Simulation summary

Q: What does RPBE//rev-vdW-DF2 give for Al(hexafluoroacetylacetonate)(CH₃)* → Al(CH₃)* + hexafluoroacetylacetonate* on Rh(100) (hfac: hexafluoroacetylacetonate)?
A: The activation energy from the adsorbed reactant is 0.95 eV.

Q: What does rev-vdW-DF2 give for the reaction HfF* → Hf* + F* on Hf/N-terminated HfN(100) (remark: this method missed its lab check)?
A: The activation energy from the adsorbed reactant is 1.24 eV.

Q: What does RPBE//rev-vdW-DF2 give for the reaction Ru(C2H5)Cp(CO)2* → RuCp(CO)2* + C2H5* on Ru(0001) precovered with 10.1 O per nm² (lateral cell area: 1.59 nm²) (remark: the reactant is unbound in this method, so this means little; the top lies below the separated reactants or products)?
A: The activation energy from the adsorbed reactant is -0.17 eV.

Q: What does optB88-vdW//rev-vdW-DF2 give for the reaction SiCl4* → SiCl3* + Cl* on Si-terminated tetragonal WSi2(112) precovered with 14.5 Si per nm² (1.24 nm² cell) (remark: the same calculation in rev-vdW-DF2 missed its lab check on clean surfaces' barriers; an adsorbed state may be short-lived; the search may have missed a lower arrangement of the layer; the saddle is mainly another motion than the bond's breaking)?
A: The activation energy from the adsorbed reactant is 0.44 eV.

Task: estimate the r2SCAN+rVV10//rev-vdW-DF2 result for CH₃OH* dissociation to CH₂OH* + H* on CO/Mo(321) with 9.0 CO species/nm² (lateral cell area: 1.11 nm²) (remark: the same calculation in rev-vdW-DF2 missed its lab check on clean surfaces' barriers; the layer has a lower arrangement that the search missed; the search may have missed a lower arrangement of the layer).
Answer: activation energy from the adsorbed reactant 1.23 eV and ΔEa,app (covered − clean), with gas-phase reference states 0.56 eV

Task: estimate the RPBE//rev-vdW-DF2 result for the reaction Sc(Me-amd)(Cp)* → Sc(Cp)* + Me-amd* on Sc/Si-terminated ScSi(010) (axes c < a < b) (Me-amd: N,N'-dimethylacetamidinate).
Answer: activation energy from the adsorbed reactant 1.54 eV

Q: What does optB88-vdW//rev-vdW-DF2 give for the reaction Al(hfac)(CH3)2* → Al(hfac)(CH3)* + CH3* on Al/Cu-terminated η2-CuAl(001) (axes b < c < a) (hfac: hexafluoroacetylacetonate) (remark: the same calculation in rev-vdW-DF2 missed its lab check)?
A: The activation energy from the adsorbed reactant is 0.60 eV and the ETS − E(gas-phase reactant) is -2.46 eV.

Task: estimate the rev-vdW-DF2 result for the reaction Ni(tmeda)(C2H5)Cl* → Ni(tmeda)Cl* + C2H5* on Al-terminated Ni2Al3(10-11) (tmeda: tetramethylethylenediamine) (remark: this method missed its lab check; a bond is so stretched that an adsorbate may be little more than its pieces; a pose with a barely broken bond is lower).
Answer: activation energy from the adsorbed reactant 0.30 eV

Q: What does rev-vdW-DF2 give for splitting of chemisorbed CH₃CH(CH₂)NC(CH₃)NC(CH₃)CH₃ into adsorbed CH₃C(CH₃)NC(CH₃)NCH(CH₂)CH₂ and a hydrogen adatom on Al-terminated NiAl(100) (remark: this method missed its lab check)?
A: The activation energy from the adsorbed reactant is 1.14 eV.

Task: estimate the r2SCAN+rVV10//rev-vdW-DF2 result for the reaction Al(N(CH₃)₂)(CH₃)* → Al(CH₃)* + N(CH₃)₂* on Al-terminated D023-ZrAl₃(110) (remark: the same calculation in rev-vdW-DF2 missed its lab check).
Answer: activation energy from the adsorbed reactant 0.78 eV

Q: What does rev-vdW-DF2 give for the reaction H₂* → 2 H* on CH₃-precovered (8.9 nm⁻²), Al/Rh-terminated RhAl(110) (lateral cell area: 1.01 nm²) (remark: this method missed its lab check on clean surfaces' barriers; getting through the layer probably has a higher barrier)?
A: The activation energy from the adsorbed reactant is 0.27 eV, the activation barrier for the back reaction starting from separately adsorbed products is 0.45 eV and the ETS − E(gas-phase reactant) is 0.21 eV.

Q: What does optB88-vdW//rev-vdW-DF2 give for the reaction Si2H6* → SiH3SiH2* + H* on Ir(211) precovered with 1.6 hfac per nm² (1.82 nm² cell, hfac: hexafluoroacetylacetonate) (remark: the same calculation in rev-vdW-DF2 missed its lab check on clean surfaces' barriers; it may split as it lands)?
A: The activation energy from the adsorbed reactant is 0.25 eV.